mixed-valence perovskite CsAuBr3 / r2SCAN+rVV10 / effective mass of holes in the a–b plane: 0.12 m0 / hole mass parallel to the c-axis: 1.0 m0
PdTi$_2$C in Cmcm / r2SCAN / interband imaginary permittivity ε″ at 0.5 eV: 78 / interband imaginary permittivity ε″ at 0.75 eV: 42 / interband imaginary permittivity ε″ at 1 eV: 26 / interband imaginary permittivity ε″ at 1.25 eV: 23 / interband imaginary permittivity ε″ at 1.5 eV: 24 / interband imaginary permittivity ε″ at 2 eV: 21